According to PBEsol, Ba<sub>2</sub>InSi<sub>3</sub> [#8] has a density of states within about 0.2 eV of the Fermi level of 0.344 states/eV per atom, a Drude plasma energy (mean over directions) of 3.560 eV and a resistivity times mean free path, ρλ (mean over directions) of 26.45 10⁻¹⁶ Ω m². At the PBEsol level, BaScAl [I4/mmm] (remark: doubtful: the average over energy may be far from the value at the Fermi level itself, and can even change the other way) shows a density of states within about 0.2 eV of the Fermi level of 0.770 states/eV per atom. According to r2SCAN+rVV10, YTiIr<sub>2</sub>Al [#119] has a density of states within about 0.2 eV of the Fermi level of 0.686 states/eV per atom. At the r²SCAN level, Ga<sub>5</sub>PBi<sub>3</sub>Sb [#44] shows a density of states within about 0.2 eV of the Fermi level of 0.051 states/eV per atom.